Simulation summary

DFT-LDA run on barium chromate(V) (#166), (10-10) in-plane biaxial strain of +1.5% finished: calculated energy band gap = 0.00 eV
SevenNet-l3i5 (machine-learned potential) run on Mo3Al4 (I4/mmm) finished: E_f = -0.20 eV/atom
PET-OMat-S (machine-learned potential) run on SrBaBi (#139) finished: c44 = 15.47 GPa, ν_VRH = 0.205, aggregate compressional wave velocity V_P = 2.756 km s⁻¹, S-wave velocity of the polycrystalline material = 1.680 km s⁻¹, elastic Debye temperature θ_D = 158.1 K
r2SCAN meta-GGA run on La3Pd4Cu4 (#71) finished: E_f = -0.53 eV/atom
DFT (PBEsol) run on Mg2Zn3Se3Te2 (Cm) finished: conduction-band effective mass = 0.12 m_e
HSE06 hybrid DFT run on NaAgGa2Se4 (#121) finished: calculated direct gap E_g,dir = 1.489 eV
HSE06 hybrid DFT run on SrHfPb2O6 (#216) finished: E_f = -2.15 eV/atom
HSE06+D3 run on C26H10F2N4S2 (#2), at 4 GPa finished: calculated energy band gap = 0.90 eV
DFT (PBEsol) run on Hf6NiBi2 (#189) finished: E_f = -0.32 eV/atom
DFT (PBEsol) run on V2Ru4ZnSi (P4/nmm), +4.5% biaxial strain in the (100) plane, other dimensions held finished: calculated energy band gap = 0.00 eV
SevenNet-0 (machine-learned potential) run on RuPt6Ni (#123) finished: incompressibility = 240 GPa
DFT-LDA run on Mg4Zn3O7 (#166) finished: conduction-band effective mass = 0.31 m_e